Computed values

MgZrN2 (I41/amd), (110) surface, 11.0 Å film
functional: GGA-PBEsol
ionization potential: 3.94 eV

monoclinic In2 P1 Sb1(0 1 0) surface (Cm), 10.9 Å film
functional: vdW-DF3-opt1
ionization potential: 4.98 eV

rhombohedral Fe1 La2 O6 Sn1(11-20) surface (R-3), 11.6 Å film
functional: HSEsol
remark: not the ground state
ionization potential: 5.71 eV

orthorhombic Hg2 Mg1 Te3(1 0 0) surface (Cmc21), 6.9 Å film
functional: HISS
ionization potential: 6.25 eV